Calculated properties

* Ga₂Ti₆As in P6̄2m, #189: r²SCAN a-axis lattice constant 7.014 Å, cell parameter along the c axis 3.447 Å, mass density 5.671 g/cm^3, mean nearest-neighbour distance 2.624 Å
* AuLiH₂ in R3̄m, #166: r²SCAN a-axis lattice constant 3.205 Å, cell parameter along the c axis 14.30 Å, mass density 8.064 g/cm^3, mean nearest-neighbour distance 1.731 Å, distance from hydrogen to the closest atom in its first coordination shell 1.644 Å, largest H–ligand distance in the first coordination shell 1.644 Å
* CoZrMg in Cmcm, #63: r²SCAN a-axis lattice constant 3.164 Å, b lattice parameter 17.38 Å, cell parameter along the c axis 4.012 Å, mass density 5.253 g/cm^3, mean nearest-neighbour distance 2.600 Å, distance from magnesium to the closest atom in its first coordination shell 2.601 Å
* Ga₃In₂P₃S₃ in Pmm2, #25: r²SCAN a-axis lattice constant 3.898 Å, b lattice parameter 11.93 Å, cell parameter along the c axis 5.486 Å, mass density 4.087 g/cm^3, mean nearest-neighbour distance 2.348 Å
* InAg₂Zr in P4mm, #99: r²SCAN a-axis lattice constant 3.193 Å, cell parameter along the c axis 7.713 Å, mass density 8.907 g/cm^3, mean nearest-neighbour distance 2.915 Å
* WSr₂O₅ in C2/c, #15, biaxially strained by +1.2% in the (001) plane: HSE06 a-axis lattice constant 11.51 Å, b lattice parameter 5.769 Å, cell parameter along the c axis 7.701 Å, mass density 6.076 g/cm^3, mean nearest-neighbour distance 2.056 Å, distance from tungsten to the closest atom in its first coordination shell 1.906 Å
* PtSiS in Pca21, at 10 GPa: r²SCAN a-axis lattice constant 5.694 Å, b lattice parameter 5.772 Å, cell parameter along the c axis 5.643 Å, mass density 9.139 g/cm^3, mean nearest-neighbour distance 2.240 Å, distance from sulfur to the closest atom in its first coordination shell 2.189 Å
* SnSi₅ in I4̄m2, #119, uniaxial strain ∥ [110]: +2.4%: r²SCAN a-axis lattice constant 4.006 Å, cell parameter along the c axis 16.83 Å, mass density 3.188 g/cm^3, mean nearest-neighbour distance 2.418 Å, distance from tin to the closest atom in its first coordination shell 2.556 Å, largest Sn–ligand distance in the first coordination shell 2.556 Å
* TaN₂F₄ in P1̄, #2, uniaxial strain ∥ [001]: +3%: rVV10 a-axis lattice constant 3.438 Å, b lattice parameter 4.582 Å, cell parameter along the c axis 7.656 Å, mass density 3.945 g/cm^3, mean nearest-neighbour distance 1.727 Å, distance from nitrogen to the closest atom in its first coordination shell 1.104 Å
* IBrCl₂ in P1̄, #2: HSE06+D3 a-axis lattice constant 5.617 Å, b lattice parameter 6.031 Å, cell parameter along the c axis 8.822 Å, mass density 3.264 g/cm^3, mean nearest-neighbour distance 2.476 Å, distance from bromine to the closest atom in its first coordination shell 2.497 Å
* Mg2Cd3SSe4 in Imm2: r²SCAN a-axis lattice constant 4.251 Å, b lattice parameter 21.21 Å, cell parameter along the c axis 6.007 Å, mass density 4.500 g/cm^3, mean nearest-neighbour distance 2.563 Å
* NiCuGe₃O₈ in Cm, #8, biaxially strained by -0.75% in the (100) plane: HSE06 a-axis lattice constant 9.796 Å, b lattice parameter 5.615 Å, cell parameter along the c axis 4.879 Å, mass density 5.884 g/cm^3, mean nearest-neighbour distance 1.877 Å, distance from oxygen to the closest atom in its first coordination shell 1.815 Å